Simulation summary

Cr3NbZr2N6 (P3m1) by PET-OMat-S (machine-learned potential) -> average volume per atom 10.3 Å³/atom
MgHg2Zn3Te6 (P3m1) by HSE06 -> average volume per atom 31.9 Å³/atom
wurtz-stannite MgCu2SiSe4, +1% strain along the [010] axis, no transverse cell relaxation by HSE06 -> average nearest-neighbor distance 2.361 Å, d_min(Se–first shell) 2.288 Å, first-shell Se bond distance (max.) 2.619 Å
MgMnRu2 (R-3m), (0001) plane strained biaxially by +3% by BEEF-vdW -> net spin moment 0.00 μ_B/atom
LaHfSbO6 (P312), (11-20) plane strained biaxially by +1% by LAK -> onset of the high-absorption region (α ≥ 10/μm) 5.113 eV, reflectivity R(λ = 589 nm) 10.40 %, n(589 nm) 1.952, extinction coefficient at 589 nm 0.000, n(193 nm) 2.325, extinction coefficient at 193 nm 0.483
IrIn2 (Fddd), (001) plane strained biaxially by -1.5% by r2SCAN -> density of states N(E) averaged over approximately E_F ± 0.4 eV 0.484 states/eV per atom, strain-induced change in total energy 6.373 meV per atom, mean in-plane stress (negative in compression) -3.467 GPa
PdNiSi2 (P4mm) by LDA -> computed band-gap energy 0.00 eV
C2ZnN2 (I-42d), at 8 GPa by HSE06+D3 -> volumetric change -36.44 %
Ba2UCu2S5 (C2/m) by PBEsol -> average volume per atom 22.1 Å³/atom
CaFe2Si2 (I4/mmm), -3% uniaxial strain along [001], other dimensions held by LDA -> net spin moment 0.00 μ_B/atom
RbAu2PSe4 (I222), +0.75% biaxial strain in the (001) plane by HSE06 (remark: doubtful) -> conduction-band effective mass 0.36 m_e
Cr2CoGe (P4/mmm) by optPBE-vdW (remark: without LO-TO splitting) -> top zone-centre optical mode 289 1/cm
MnFePt2Ni4 (Pmm2) by r2SCAN -> ΔE_f -0.28 eV/atom
GaB4P5 (R3m), (0001) plane strained biaxially by -1.5% by PET-OMat-S (machine-learned potential) -> strain-induced change in total energy 5.059 meV per atom, mean in-plane stress (negative in compression) -4.199 GPa
ZnAl2SnN4 (Cm) by HSE06 -> average volume per atom 11.8 Å³/atom
C10H14N4NiO10 (P-1), at 2 GPa by HSEsol (remark: doubtful) -> m_h* (harmonic average over directions) 4.133 m_e
ZrAu3 (Pmmn), +1.5% biaxial strain in the (010) plane by PBEsol -> average volume per atom 18.0 Å³/atom
AgMnSe2 (R3m) by OFR2 (remark: doubtful: it includes the strain energy of another functional's geometry) -> ΔE_f -0.37 eV/atom
C3S8 (P-1) by rev-vdW-DF2 -> ΔE_f 0.11 eV/atom
Cs2KIrO6 (Fm-3m) by LDA -> conduction-band effective mass 0.88 m_e
MgCdTe2 (Amm2), +2% strain applied along the [010] axis by HSE06 -> onset of the high-absorption region (α ≥ 10/μm) 3.205 eV, reflectivity R(λ = 589 nm) 20.21 %, n(589 nm) 2.634, extinction coefficient at 589 nm 0.006, n(193 nm) 2.309, extinction coefficient at 193 nm 2.221
HfWO4 (P-421m) by mBEEF -> ΔE_f -2.71 eV/atom
GaSnBi2 (Fm-3m) by HSE06 -> density of states N(E) averaged over approximately E_F ± 0.2 eV 0.576 states/eV per atom
Ta3VMn4Co8 (Pm-3m), (111) plane strained biaxially by +0.5% by PBEsol -> density of states N(E) averaged over approximately E_F ± 0.4 eV 0.783 states/eV per atom, near-E_F spin polarization 22.27 %, maximum local spin moment 3.233 μ_B, strain-induced change in total energy 0.783 meV per atom, mean in-plane stress (negative in compression) 2.025 GPa